Simulation summary

I at a vacancy trap on the Si sublattice of titanium monosilicide in Pnma was studied in RPBE on rescaled r2SCAN geometries (remark: not checked against measurements; the lowest interstitial has a host atom off its site, which may take a high barrier to reach; in the undisturbed crystal it would dissolve less, bind to vacancies much more strongly and perhaps move faster; the small cell strains the interstitial, raising its energy), where its base-10 logarithm of the number of vacancies per host atom needed to bind half of the iodine atoms at 100 °C equals -81.2, its base-10 logarithm of the number of vacancies per host atom needed to bind half of the iodine atoms at 400 °C equals -44.9 and its base-10 logarithm of the number of vacancies per host atom needed to bind half of the iodine atoms at 800 °C equals -28.1.
A substitutional scandium impurity at the hafnium site in ordered Hf₀.₅Zr₀.₅O₂ in Pc (polar orthorhombic phase, Hf and Zr in alternate (001) planes, charge 0, spin 1/2, about C1 symmetry, nucleus: O with 1 Hf at 2.02 Å, 1 Zr at 2.12 Å and 1 Sc at 2.16 Å, 2.69 Å from the atom with the most spin) was studied in HSE (remark: a lower, rearranged state exists; the sign means little, as η is near 1), where its nuclear quadrupole coupling constant of ¹⁷O equals -0.86 MHz and its η_EFG equals 0.99.
Within PBEsol ΔSCF on HSE06 geometries, an O atom (bonded to 3 Al at 1.78 to 1.83 Å; 2.5 Å from the defect's centre; 0.6 Å into the amorphous Al2O3 from the interface) at interstitial H (charge -1; 1.4 Å into the amorphous SiO2 from the interface) in a stack of amorphous Al2O3 on amorphous SiO2 (remark: atoms' shifts narrowly missed their lab check; one small model of the interface) is found to have an O 1s core-electron binding energy shift (ΔCEBE), zeroed at the interior average of the amorphous Al₂O₃ film without the defect of -0.12 eV, an initial-state (IS) core-level shift ΔEIS of O 1s, with the mean binding energy inside the defect-free amorphous Al₂O₃ taken as zero of -0.20 eV and a total minus initial-state O 1s BE shift, both measured from the mean line inside the amorphous Al₂O₃ with the defect absent of 0.08 eV.
Within HSE, Co atom occupying the B lattice site of a freestanding h-BN single layer (remark: such sites, shapes and spins missed their lab check) is found to have a shortest Co–N interatomic distance at charge +1 of 1.77 Å, a q_Bader(Co), charge state +1 of 1.28 e, a net spin magnetic moment (q = 0) of 0.0 μ_B, a shortest Co–N interatomic distance at charge 0 of 1.75 Å, a q_Bader(Co), charge state 0 of 1.13 e and a net spin magnetic moment (q = -1) of 3 μ_B.
The substitutional-interstitial V-C pair (V on the Cu site) in copper in Fm3̄m (108-site supercell, 3.06 Å apart, sharing 3 host neighbours, C beside 6 Cu) was studied in r²SCAN, where its excess relaxation volume of the pair over the two separated defects combined equals -0.2 Å^3, its greatest distance moved by a host atom equals 0.16 Å, its V Bader charge equals 1.03 e, its d_min(V-Cu) equals 2.55 Å, its offset Δr(V) from the lattice site equals 0.03 Å and its C Bader charge equals -0.94 e.
A Ga atom (with a share of the trapped electrons; neighbours O at 1.83, 1.94 and 1.98 Å; nearest metal In at 2.72 Å; 3.02 Å from the defect) at an O vacancy (charge 0; the missing O was bonded to 2 In, 1 Ga and 1 Zn; nearest metals In at 2.3 Å, In at 2.4 Å, Zn at 2.5 Å, Ga at 3.0 Å and Zn at 3.2 Å) in amorphous phase of In-Ga-Zn-O with 2:1:3 cation stoichiometry was studied in r2SCAN ΔSCF (remark: not checked against measurements; a learned potential made the glass), where its Ga 2p core-level binding energy shift relative to the Ga average in the defect-free film equals -0.37 eV.
the reaction NH3* + I* → NH2* + HI* on Sc/Si-terminated ScSi(010) (axes c < a < b) was studied in RPBE//rev-vdW-DF2 (remark: not checked against measurements), where its reaction energy at infinite separation of the adsorbed species equals 1.80 eV.
A magnesium substitutional paired with an oxygen substitutional in diamond (carbon) (charge +2, spin 1, about C3v symmetry, nucleus: C with 4 C at 1.52 to 1.55 Å, 2.32 Å from the atom with the most spin, mean of 3 alike) was studied in DD-PBE0 on HSE06 geometries, where its isotropic ¹³C hyperfine coupling constant equals 11.6 MHz, its anisotropic ¹³C HFC A_aniso (A∥ = A_iso + 2A_aniso) equals 2.58 MHz and its Voronoi spin population of the atom equals 0.037 electrons.
The etch step (*Ge)(*GeH)(*Si)Si(OH) + HF(g) + HF(g) → (*Ge)(*Si)SiF(OH) + *GeH2 + HF(g) (HF breaking the Si-Ge dimer bond, with a second HF as the proton's relay) on Si₀.₅Ge₀.₅(100) surface with OH on the Si atom and H on the Ge atom of every dimer, on alternating sides of the dimer row (at the Si that starts bonded to O at 1.66, Si at 2.36, Ge at 2.40 and Ge at 2.46 Å, whose 2.46 Å bond breaks, 1.22 nm² cell) was studied in transition-state theory on HSE06-D3(BJ)//r2SCAN+rVV10 with a ωB97M-V cluster correction (remark: r2SCAN+rVV10 missed its lab check on barriers; a higher saddle may lie on the way; one random arrangement of the alloy), where its log₁₀[k(25 °C)/s⁻¹] for reaction from the adsorbed complex equals -15.9, its log₁₀[k(250 °C)/s⁻¹] for reaction from the adsorbed complex equals -3.6 and its log₁₀[k(600 °C)/s⁻¹] for reaction from the adsorbed complex equals 2.9.
Sc(N(CH₃)₂)3(g) + NH₂(g) → Sc(CH₃NCH₂)(N(CH₃)₂)2(g) + NH₃(g) was studied in ωB97X-D3(BJ), where its C–H bond distance (reacting bond, first reactant) equals 1.11 Å, its MBO(C–H) for the reacting bond in the first reactant equals 0.95, its atomic charge of Sc in the first reactant from Hirshfeld population analysis equals 0.68 e and its first-reactant Hirshfeld net charge on the reacting C equals -0.07 e.
the wet-etch step in which aqueous HF cleaves the Si-H bond on silicon (modeled as the cluster SiH(SiH₃)₂-H) (6 further explicit waters, etchant at 1 mol/L, associative path) was studied in ωB97M-V/C-PCM//B3LYP-D4 (remark: this method missed its lab check; the change with temperature is unreliable), where its log10 of the pseudo-first-order Eyring rate constant per bond in s⁻¹ at 80 °C and 1 mol/L etchant equals -2.2.
Within rev-vdW-DF2//r2SCAN+rVV10, the etch step (*O)SiCl3 + HCl(g) → *OH + SiCl4(g) (HCl breaking the last Si-O back bond; once the site has reacted with 2 HCl) on α-cristobalite SiO2(101) with 4.9 Cl per nm² (1.63 nm² cell) (remark: r2SCAN+rVV10 missed its lab check on barriers) is found to have an E(TS) − E(adsorbed reactants) of 1.41 eV, a barrier height relative to the separated reactants of 1.20 eV, an energy barrier for the back reaction from the adsorbed product complex of 1.16 eV and an overall activation energy (maximum energy rise from any state to any later state, desorption included) of 1.41 eV.
As migration by the vacancy mechanism in zinc-blende GaP in F-43m (path: the lowest for long-range travel, on P's site, paired with a vacancy of P, charge -1) was studied in GGA-PBEsol (remark: a rival form or path lies close; not checked against measurements), where its activation volume for migration (positive when the barrier increases with pressure) equals 6.7 Å^3, its biaxial strain sensitivity of the activation energy for migration, (001) plane, tension positive, signed minimum over orientations equals -133 meV/%, its strain derivative of the migration barrier for biaxial strain in the (001) plane (tensile positive), maximum over orientations equals 118 meV/%, its lowest (signed) strain coefficient of the migration energy among orientations, under uniaxial tension along [110] equals -107 meV/% and its (∂Em/∂ε)_max over orientations, uniaxial stress along [110], tension positive equals 105 meV/%.
Within PBEsol on HSE06 geometries, a substitutional silicon impurity at the aluminum site paired with a substitutional zirconium impurity at the aluminum site in wurtzite aluminum nitride (charge +1, spin 1/2, about C1 symmetry, nucleus: Al with 4 N at 1.86 to 1.95 Å, 3.27 Å from the atom with the most spin) (remark: the sign means little, as η is near 1) is found to have a quadrupole coupling constant CQ(²⁷Al) of 4.16 MHz.
the reaction Mo((CH3)3CN)2(N(CH3)2)2* + O* → Mo(CH3C(CH2)(CH3)N)((CH3)3CN)(N(CH3)2)2* + OH* on Mo(321) precovered with 7.8 O per nm² (1.67 nm² cell) was studied in optB88-vdW//rev-vdW-DF2 (remark: the same calculation in rev-vdW-DF2 missed its lab check on clean surfaces' barriers; the layer rearranges into a higher form than its reference, and a lower one may exist; the clean surface's cell may differ in width), where its ΔETS relative to the clean surface (gas-phase reference for both) equals 1.64 eV.
CO adsorbed on the Al-terminated Ni₂Al₃(101̄1) surface was studied in RPBE//rev-vdW-DF2 (remark: the same calculation in rev-vdW-DF2 missed its lab check), where its binding energy to the surface (negative if bound) equals -0.75 eV and its E_f [CH₄(g)/H₂O(g)/H₂(g) reference] equals 1.97 eV.